Simulation summary

Task: estimate the r²SCAN+rVV10 result for a (10-1)-oriented surface of Rb<sub>2</sub>MgGeTe<sub>4</sub> (No. 15).
Answer: surface energy σ 0.2 J/m²

Q: What does PBEsol, from the optical spectrum give for RhPdBe2 (Fm-3m) (wavelength: 633, thickness: 10)?
A: The free-carrier plasma energy is 6.75 eV.

Task: estimate the r²SCAN result for CrTi3O3N3 (R3).
Answer: magnetization M 0.0 μ_B/atom

Task: estimate the r²SCAN result for ZnBe<sub>3</sub>Se<sub>4</sub> (zinc beryllium selenide) (No. 215) (temperature: 300).
Answer: lattice thermal conductivity κ<sub>L</sub> in the c direction at 300 K from the phonon BTE with the r2SCAN functional 28.09 W/mK

Task: estimate the r²SCANh result for CuAlSiAs<sub>2</sub>S (No. 20).
Answer: volume per atom 20 Å3/atom

Task: estimate the r²SCAN result for CaCeN<sub>2</sub> (calcium cerium nitride) (No. 141).
Answer: magnetization M 0.0 μ_B/atom

Q: What does r²SCAN+D4 give for ordered GeSe<sub>0.5</sub>S<sub>0.5</sub> (No. 26)?
A: The shear modulus μ is 21 GPa and the Young's modulus E is 50 GPa.

Task: estimate the r²SCAN with independent particles and G0W0's gap result for Mg<sub>13</sub>ZnSe<sub>14</sub> (magnesium zinc selenide) (No. 156) (gap: G0W0, wavelength: 589, thickness: 500).
Answer: polarization anisotropy of the absorption onset 0.56 eV, α(589 nm) 0.00 per μm, theoretical maximum solar cell efficiency for a film 500 nm thick 6.0 % and ε<sub>∞</sub> (IPA) 5.48

Q: What does r²SCAN give for YMo(BO<sub>3</sub>)<sub>2</sub> (No. 148)?
A: The maximum local magnetic moment is 1.77 μ_B, the μ<sub>0M</sub> is 0.00 T and the min(E<sub>non</sub>-FM) − E<sub>FM</sub> is -4 meV per magnetic atom.

Q: What does r²SCAN with the coupling to phonons give for yttrium dodecaboride (No. 225)?
A: The r2SCAN Sommerfeld coefficient is 2.92 mJ/(mol K²).

Task: estimate the r²SCAN result for GaAlP2 (R3m).
Answer: E<sub>f</sub> -0.6 eV per atom

Q: What does r²SCAN give for a (110)-oriented surface of Hf-Nb-Al compound Hf<sub>2</sub>NbAl (No. 63)?
A: The work function φ is 3.9 eV.

Q: What does r²SCAN give for Sn2As5 (C2/m)?
A: The E<sub>f</sub> is 0.0 eV per atom.

Q: What does isotropic Eliashberg theory in r²SCAN give for Ac4As3 (Pm-3m)?
A: The r2SCAN superconducting transition temperature from isotropic Eliashberg theory is 0.0 K.

Q: What does r²SCAN's bands fitted to HSE06's (with spin-orbit coupling) give for germanium dioxide (No. 205) (temperature: 300, bands: hse06, carriers: electrons, doping: 19)?
A: The HSE06 band gap of the underlying bands, including spin–orbit coupling is 3.05 eV.

Q: What does Boltzmann equation in r²SCAN+U give for CmVO4 (I41/a) (remark: without scattering by spins)?
A: The κ<sub>lat</sub> anisotropy ratio (max/min) at 600 K from BTE calculations using r2SCAN with a Hubbard U correction is 1.24, the r2SCAN+U BTE phonon thermal conductivity κ<sub>ph</sub> in the direction of poorest heat conduction at 600 K is 2.67 W/mK and the average κ<sub>lat</sub> (r2SCAN+U, 600 K) is 3.09 W/mK.

Q: What does DD-RSH-CAM with spin-orbit coupling give for Cu2BeSiSe4 (I-42m)?
A: The calculated energy band gap is 2.0 eV.

Q: What does r²SCAN give for CuIn<sub>4</sub>Se<sub>6</sub> (copper indium selenide) (No. 1) (temperature: 300)?
A: The lattice thermal conductivity κ<sub>L</sub> in the c direction at 300 K from the phonon BTE with the r2SCAN functional is 0.76 W/mK.

Q: What does r²SCAN+rVV10 give for a (120)-oriented surface of orthorhombic beryllium silicon nitride?
A: The VBM depth below vacuum is 5.8 eV.

Q: What does r²SCAN+U give for Ag<sub>2</sub>NiGeO<sub>4</sub> (No. 10)?
A: The calculated minimum direct band gap is 1.01 eV.

Task: estimate the r²SCAN with spin-orbit coupling result for CaGe2S2 (R-3m).
Answer: r²SCAN bandgap E<sub>g</sub> with SOC 0.00 eV

Task: estimate the HSE result for BaBe<sub>8</sub>As<sub>2</sub>P<sub>4</sub> (No. 71) (temperature: 300).
Answer: phonon thermal conductivity in the direction of highest conductivity at 300 K from HSE06 Boltzmann transport calculations 10.87 W/mK, average isotopically pure lattice thermal conductivity at 300 K (BTE, HSE06) 7.88 W/mK, four-phonon scattering fraction for heat-carrying phonons at 300 K (BTE, HSE06) 8.8 %, thermal-conductivity-weighted median phonon mean free path at 300 K from HSE06 BTE calculations 13.0 nm, a-axis lattice thermal conductivity at 300 K (BTE, HSE06) 10.87 W/mK and κ<sub>lat</sub> along the b axis at 300 K from the phonon Boltzmann equation in HSE06 10.54 W/mK

Task: estimate the r²SCAN result for Mn<sub>3</sub>B<sub>4</sub> (manganese boride) (No. 71).
Answer: magnetization M 1.0 μ_B/atom

Task: estimate the r²SCAN+U result for a (11-20)-oriented surface of Ni<sub>4</sub>SiO<sub>7</sub> (No. 173).
Answer: VBM depth below vacuum 5.9 eV